crystal  space group  system  theory  remark  magnetic moment [Bohr magnetons per atom]  measured
W4CoNi  R-3m  at 3 GPa  PBEsol  -  0.2  -
CrNa4O4  #2  -  r2SCAN  -  0.2  -
TlErSeTe  #160  -  r2SCAN  -  0.7  -
Mn2SeSO8  Amm2  spins ferromagnetic  PBEsol+U  -  0.8  -
NiCo2Ti  #123  +0.8% (100) biaxial strain  PBEsol  -  0.4  -
Ni2CdBr6  -  2D sheet, uniaxial strain of +2% in the sheet plane, transverse to the shortest primitive vector  HSE06  -  0.4  -
Ru2BiLaO6  #155  at 7.5 gigapascals  SCAN  -  0.2  -
WTi3O8  C2/m  +2% biaxial strain in the (001) plane, other dimensions held  r2SCAN  -  0.2  -
VTiS4  #164  -  PBE+D3(BJ)  -  0.1  -
EuH2  Pnma  -0.75% biaxial strain in the (001) plane  PBEsol  -  2.3  -
Fe5CoNi2B8  Pm  +2% uniaxial strain along [100]  WC  -  0.2  -
MnBaSb2  #139  at 2 gigapascals  PBE+U  -  0.0  -
TaFeSn2O6  #225  -  r2SCAN  not the ground state  0.5  -
V3HgYO8  #36  -  PBE+U  -  0.0  -
Li4Cr2O5  Fddd  -  PBE+U  -  0.0  -
GaMnGe  #129  -  PBE  doubtful  0.6  saturation moment per atom 0.553 μB (Cu2Sb type)